Calculations on cubic Sc<sub>2</sub>PtAg (Fm-3m, #225) (wavelength: 633, thickness: 10) with PBEsol yield a spectrally averaged (400–700 nm) volume-normalised absorption of a small nanosphere in water of 23.7 μm² per μm³, a spectrally averaged (700–1350 nm) volume-normalised absorption of a small nanosphere in water of 9.4 μm² per μm³ and an avg. imaginary dielectric constant from band-to-band transitions (800–2500 nm) of 28.0.

With r²SCAN, we obtain for tetragonal Mg<sub>2</sub>Pt<sub>2</sub>Al (I4/mmm, #139) (wavelength: 633, thickness: 10) a spectrally averaged (400–700 nm) volume-normalised absorption of a small nanosphere in water of 23.0 μm² per μm³, a spectrally averaged (700–1350 nm) volume-normalised absorption of a small nanosphere in water of 4.0 μm² per μm³ and an avg. imaginary dielectric constant from band-to-band transitions (800–2500 nm) of 24.9.

With PBEsol, we obtain for hexagonal BaPd<sub>3</sub>Pt<sub>2</sub> (P6/mmm, #191) (wavelength: 633, thickness: 10) a spectrally averaged (400–700 nm) volume-normalised absorption of a small nanosphere in water of 16.0 μm² per μm³, a spectrally averaged (700–1350 nm) volume-normalised absorption of a small nanosphere in water of 4.1 μm² per μm³ and an avg. imaginary dielectric constant from band-to-band transitions (800–2500 nm) of 41.6.

Calculations on cubic Y<sub>2</sub>RhHg (Fm-3m, #225) (wavelength: 633, thickness: 10) with PBEsol yield a spectrally averaged (400–700 nm) volume-normalised absorption of a small nanosphere in water of 19.2 μm² per μm³, a spectrally averaged (700–1350 nm) volume-normalised absorption of a small nanosphere in water of 11.0 μm² per μm³ and an avg. imaginary dielectric constant from band-to-band transitions (800–2500 nm) of 16.1.

With r²SCAN, we obtain for tetragonal KPt<sub>2</sub>Si<sub>2</sub> (P4/nmm, #129) (wavelength: 633, thickness: 10) a spectrally averaged (400–700 nm) volume-normalised absorption of a small nanosphere in water of 27.3 μm² per μm³, a spectrally averaged (700–1350 nm) volume-normalised absorption of a small nanosphere in water of 4.7 μm² per μm³ and an avg. imaginary dielectric constant from band-to-band transitions (800–2500 nm) of 39.3.

With PBEsol, we obtain for hexagonal ZnAl (P6<sub>3</sub>/mmc, #194) (wavelength: 633, thickness: 10) a spectrally averaged (400–700 nm) volume-normalised absorption of a small nanosphere in water of 2.8 μm² per μm³, a spectrally averaged (700–1350 nm) volume-normalised absorption of a small nanosphere in water of 0.9 μm² per μm³ and an avg. imaginary dielectric constant from band-to-band transitions (800–2500 nm) of 98.6.